| Formula | Symmetry | System | Theory | Mean atomic volume [Å^3/atom] |
|---|---|---|---|---|
| Ti0.5Nb1.5AlC | P63/mmc | random substitutional alloy | r²SCAN | 14.4 |